{"compound": "MgZr4Cu intermetallic", "space_group": "P4/mmm, tetragonal", "system": "neutral Cu vacancy (V(Cu)), calculated in a cell of 24 atoms", "method": "HSEsol", "electronic density of states near the Fermi level (within about 0.4 eV) [states/eV per atom]": 0.610}